Calculated properties

1. SrCu₄Si₂ (Cmmm, no. 65): phonons alone in r2SCAN, at 300 K mean free path of electrons at 300 K in r2SCAN, with any correction for spin-orbit coupling 8.6 nm, phonon-limited resistivity at 300 K in r2SCAN, with any correction for spin-orbit coupling 13.13 μΩ cm
2. Ba₂Pd₃ (Cmce, no. 64): phonons alone in r2SCAN, at 300 K mean free path of electrons at 300 K in r2SCAN, with any correction for spin-orbit coupling 17.3 nm, phonon-limited resistivity at 300 K in r2SCAN, with any correction for spin-orbit coupling 32.62 μΩ cm
3. BaPd2P2 (I4/mmm): phonons alone in r2SCAN, at 300 K mean free path of electrons at 300 K in r2SCAN, with any correction for spin-orbit coupling 2.3 nm, phonon-limited resistivity at 300 K in r2SCAN, with any correction for spin-orbit coupling 78.61 μΩ cm
4. Sr₂PdIn₃ (Cm, no. 8): phonons alone in r2SCAN, at 300 K mean free path of electrons at 300 K in r2SCAN, with any correction for spin-orbit coupling 12.4 nm, phonon-limited resistivity at 300 K in r2SCAN, with any correction for spin-orbit coupling 30.18 μΩ cm
5. KNa₈Ag₄ (I4/mmm, no. 139): phonons alone in r2SCAN, at 300 K mean free path of electrons at 300 K in r2SCAN, with any correction for spin-orbit coupling 21.2 nm, phonon-limited resistivity at 300 K in r2SCAN, with any correction for spin-orbit coupling 8.82 μΩ cm
6. Sc₄GeN₃ (P6₃/mmc, no. 194): phonons alone in r2SCAN, at 300 K mean free path of electrons at 300 K in r2SCAN, with any correction for spin-orbit coupling 12.1 nm, phonon-limited resistivity at 300 K 32.64 μΩ cm
7. α-ThSi2-type LaSi₂: phonons alone in r2SCAN, at 300 K mean free path of electrons at 300 K in r2SCAN, with any correction for spin-orbit coupling 7.1 nm, phonon-limited resistivity at 300 K in r2SCAN, with any correction for spin-orbit coupling 22.27 μΩ cm
8. TiV4W (F-43m): the Boltzmann equation for a metal (on r2SCAN's electron-phonon coupling, with PBEsol's spin-orbit correction) mean free path of electrons at 300 K in r2SCAN, with any correction for spin-orbit coupling 1.5 nm, phonon-limited resistivity at 300 K in r2SCAN, with any correction for spin-orbit coupling 133.21 μΩ cm, resistivity at 300 K of a square wire 8 nm wide in r2SCAN, with any correction for spin-orbit coupling 153.5 μΩ cm, Drude lifetime of the electrons at 300 K 4.11 fs, ratio of the highest to the lowest resistivity by direction in r2SCAN, with any correction for spin-orbit coupling 1.00, phonon-limited resistivity at 300 K along the best direction in r2SCAN, with any correction for spin-orbit coupling 133.21 μΩ cm
9. La₃Cu₂Ge₄ (C2/m, no. 12): phonons alone in r2SCAN, at 300 K mean free path of electrons at 300 K in r2SCAN, with any correction for spin-orbit coupling 4.3 nm, phonon-limited resistivity at 300 K in r2SCAN, with any correction for spin-orbit coupling 68.69 μΩ cm
10. Sc₃AlB₄ (Pmmm, no. 47): phonons alone in r2SCAN, at 300 K mean free path of electrons at 300 K in r2SCAN, with any correction for spin-orbit coupling 12.4 nm, phonon-limited resistivity at 300 K 15.96 μΩ cm
11. SrLa4Ni6In11 (Cmmm): phonons alone in r2SCAN, at 300 K mean free path of electrons at 300 K in r2SCAN, with any correction for spin-orbit coupling 7.6 nm, phonon-limited resistivity at 300 K in r2SCAN, with any correction for spin-orbit coupling 50.02 μΩ cm
12. La₃CoZn (C2/m, no. 12): phonons alone in r2SCAN, at 300 K mean free path of electrons at 300 K in r2SCAN, with any correction for spin-orbit coupling 1.9 nm, phonon-limited resistivity at 300 K 177.23 μΩ cm
13. BaNi2Ge (Pmmn): phonons alone in r2SCAN, at 300 K mean free path of electrons at 300 K in r2SCAN, with any correction for spin-orbit coupling 10.6 nm, phonon-limited resistivity at 300 K 19.66 μΩ cm
14. Zr₂TiC₃ (P-3m1, no. 164): phonons alone in r2SCAN, at 300 K mean free path of electrons at 300 K in r2SCAN, with any correction for spin-orbit coupling 18.5 nm, phonon-limited resistivity at 300 K 17.45 μΩ cm
15. ScAlGe (Cmcm): phonons alone in r2SCAN, at 300 K mean free path of electrons at 300 K in r2SCAN, with any correction for spin-orbit coupling 11.1 nm, phonon-limited resistivity at 300 K in r2SCAN, with any correction for spin-orbit coupling 20.63 μΩ cm
16. CaF2-type NiSi₂: phonons alone in r2SCAN, at 300 K mean free path of electrons at 300 K in r2SCAN, with any correction for spin-orbit coupling 14.0 nm, phonon-limited resistivity at 300 K in r2SCAN, with any correction for spin-orbit coupling 11.69 μΩ cm